Calculated properties

dissociative attachment process e + TeOF → O + TeF⁻ in the gas phase by CCSD(T)//ωB97X-D3(BJ) (remark: not checked against measurements) -> thermochemical threshold energy at 0 K 1.80 eV
Pca2₁ Hf0.5Zr0.5O2 with 18.8% Lu on cation sites, compensated by vacancies on 4.69% of O sites, no applied stress, random alloy modelled by one Hf13Zr13Lu6O61 SQS, single-domain, axis convention: 1 the longest axis, 3 parallel to P on the fluorite-referenced branch by DFT (PBEsol) (remark: not checked against measurements; the polar phase is strongly distorted) -> piezoelectric constant d33 -1.0 pm/V, piezoelectric constant d31 1.5 pm/V, piezoelectric constant d32 -1.7 pm/V, piezoelectric constant d15 3.3 pm/V, piezoelectric constant d24 12.4 pm/V, piezoelectric constant d33,f of a clamped film (along c) -1.11 pm/V
low-density amorphous InGaZnO4 (5.53 g/cm³), O atom (bonded to 2 In, 1 Ga and 1 Zn; 3.90 Å from the defect) at an O vacancy (charge +2; the missing O was bonded to 2 Ga and 1 Zn; nearest metals Ga at 1.8 Å, Zn at 2.0 Å, Ga at 2.1 Å, Ga at 3.3 Å and Ga at 3.7 Å) by DFT (r2SCAN) (remark: not checked against measurements; a learned potential made the glass; without the cell's charged background, about 0.2 eV higher per unit of positive charge; with the core hole its sign may differ) -> initial-state O 1s binding-energy shift (relative to its element's mean in the defect-free film) 0.08 eV, initial-state O 1s binding-energy shift (relative to the same atom without the defect) 0.16 eV
gas-phase reaction Pt(PF3)3 → Pt(PF3)2 + PF3 by a collision-limit estimate on ωB97M-V//PBE0-D3(BJ) (remark: not checked against measurements) -> log10 of an upper bound on the high-pressure rate constant in s⁻¹ (200 °C) 3.9, log10 of an upper bound on the high-pressure rate constant in s⁻¹ (300 °C) 6.5, log10 of an upper bound on the high-pressure rate constant in s⁻¹ (400 °C) 8.3
the third transition state in the aqueous cleavage of the Ge-O bond of GeCl3-OGeH3 (a cluster model of GeO2) by H3PO4, 3 further explicit waters, etchant at 1 mol/L, associative path; at this point: Ge-O breaks by B3LYP-D4/C-PCM -> Ge-O distance (bond to the leaving group) 2.689 Å, magnitude of the imaginary frequency 59 cm-1
gaseous TiCl4, name: titanium tetrachloride by binary-encounter-Bethe (BEB) theory on Hartree-Fock orbitals with an ωB97M-V threshold (remark: not checked against measurements; Hartree-Fock's electronic state may differ from DFT's) -> total electron-impact ionization cross section at 100 eV 14.3 Å², total electron-impact ionization cross section at 200 eV 11.2 Å², total electron-impact ionization cross section at 500 eV 6.53 Å², total electron-impact ionization cross section at 1000 eV 3.95 Å²
*SiFN(CH3)2 → *SiN(CH3)2 + *F on NbSi2(10-12) (Si-terminated) by rev-vdW-DF2 -> Si-F distance in the transition state (breaking bond) 1.80 Å, magnitude of the transition state's imaginary frequency (rigid slab) 107 cm-1, net Bader charge on the adsorbate in the transition state -0.46 e, zero-point correction to the forward barrier -0.06 eV
cubic aluminium phosphide, substitutional chlorine on the phosphorus site (ClP), net charge +2 e by DFT (PBEsol) -> on-site force constant of Cl (in any direction) 2.3 eV/Å²
isolated S⁰–Rb⁰ atom pair, pair potential normalized to the Coulomb repulsion of the bare nuclei, lowest electronic state obtained by scalar-relativistic r2SCAN (remark: not checked against measurements) -> screening function (1.8 Å apart) 0.000839, screening function (2 Å apart) 0.000128, screening function (2.2 Å apart) -0.000330, screening function (2.4 Å apart) -0.000614
reaction CHC* → CH* + C* on Ru(0001) precovered with 3.9 CO per nm², slab area 1.02 × 10⁻¹⁴ cm² per cell by harmonic transition-state theory on r2SCAN+rVV10//rev-vdW-DF2 (remark: the same calculation in rev-vdW-DF2 missed its lab check on clean surfaces' barriers) -> log10 of the forward rate constant in s⁻¹ (200 °C) 1.5, log10 of the forward rate constant in s⁻¹ (300 °C) 3.5, log10 of the forward rate constant in s⁻¹ (400 °C) 4.9, log10 of the backward rate constant in s⁻¹ (300 °C, per site at unit coverages) 1.1
cobalt monosilicide (space group #198), randomly distributed H interstitials, N_defects/N_sites = 12.0/100 by r2SCAN on PBEsol geometries -> rough share of the projected density of states at the Fermi level (on Co) 91 %, rough share of the projected density of states at the Fermi level (on Si) 9 %, rough share of the projected density of states at the Fermi level (on H) 0.0 %
gas-phase reaction Ba(OtBu)2 → Ba(OH)(OtBu) + Me2C=CH2 by ωB97M-V//PBE0-D3(BJ) in PySCF (remark: not checked against measurements) -> activation enthalpy at 298 K (one step) 252.8 kJ/mol
Al self-diffusion along the Σ5 (310)[001] symmetric tilt grain boundary in fcc Al by RPBE (remark: the same calculation in r2SCAN missed its lab check) -> formation energy of the Al vacancy 0.54 eV, formation energy of the Al self-interstitial 0.36 eV
molybdenum monophosphide (space group #187), freestanding [0001]-oriented nanowire, 0.76 nm in diameter,, 10-atom Mo5P5 repeat unit, axial transport at 300 K by DFT (r2SCAN) (remark: not checked against measurements; magnetic here, unlike the bulk, perhaps spuriously; functionals differ widely on its moments; another spin state competes) -> ballistic conductance (Fermi level shifted by -0.2 eV) 4.17 G₀, ballistic conductance (Fermi level shifted by -0.1 eV) 3.56 G₀, ballistic conductance (Fermi level shifted by +0.1 eV) 2.59 G₀, ballistic conductance (Fermi level shifted by +0.2 eV) 2.64 G₀
dimer-reconstructed Si(100)-(2×1) surface with each dimer atom capped by one F, etch step (*Ge)SiF3 + HF(g) → *GeH + SiF4(g) (HF breaking the last Si-Ge back bond; once the site has reacted with 2 F2; Ge in place of two of the site's Si neighbours), periodic surface cell, 1.18 nm² in area by rev-vdW-DF2//r2SCAN+rVV10 (remark: r2SCAN+rVV10 missed its lab check on barriers; a barrierless path may exist; a higher saddle may lie on the way; a lower path may exist; other bonds change too; the saddle covers only a later part of the step; the saddle covers only part of the step) -> reverse barrier (from the adsorbed products) 1.76 eV
corundum (aluminium oxide), defect pair of the hydrogen interstitial and substitutional nitrogen on the oxygen site (H_i–N_O), most stable geometry for each charge state by hybrid DFT (HSE06) (remark: the supercell may bias an open shell's anisotropy; not checked against measurements) -> change in formation energy at a hydrostatic volume change of -1.5% (charge +1, Fermi level at the valence band top) 113 meV, change in formation energy at a hydrostatic volume change of +1.5% (charge +1, Fermi level at the valence band top) -112 meV, change in formation energy at -2% biaxial strain in the (001) plane (charge +1, Fermi level at the valence band top) 154 meV, change in formation energy at +2% biaxial strain in the (001) plane (charge +1, Fermi level at the valence band top) 29 meV, change in formation energy at -1% strain under uniaxial stress along [100] in the most favourable orientation (charge +1, Fermi level at the valence band top) 17 meV, change in formation energy at +1% strain under uniaxial stress along [100] in the most favourable orientation (charge +1, Fermi level at the valence band top) -12 meV